Calculated properties

compound & symmetry & case & functional & remark & isotropic ⁷³Ge hyperfine constant [MHz] & b(⁷³Ge) (hyperfine tensor with A∥ = a + 2b) [MHz] \\
\hline
diamond-cubic Ge & Fd$\bar{3}$m & C$_\text{Ge}$–Vac$_\text{Ge}$, at the measured lattice, charge -2, spin 1, about Cs symmetry, nucleus: Ge with 4 Ge at 2.44 to 2.48 Å, 3.55 Å from the atom with the most spin & HSE06 & the isotropic part lacks core polarization & -6.49 & -1.31 \\